Calculated properties

Mo(110) under a methylated silica monolayer that faces it with 2 methyl groups and 2 hydroxyl groups per Si8O12 cell, model of a low-dielectric-constant material | r2SCAN+rVV10 (remark: an idealized interface) | shortest Mo-C distance 2.85 Å | shortest Mo-H distance 2.35 Å | shortest Mo-O distance 2.37 Å | shortest Mo-Si distance 3.77 Å | work function including the monolayer's own dipole 2.94 eV | Bader charge of the monolayer per cell -0.39 e
gaseous MoMe(CO)3, name: tricarbonyl(methyl)molybdenum | ωB97X-D3(BJ) | shortest Mo-C distance (center to ligand) 1.963 Å | longest Mo-C distance (center to ligand) 2.129 Å | smallest C-Mo-C angle 91 degrees | largest C-Mo-C angle 124 degrees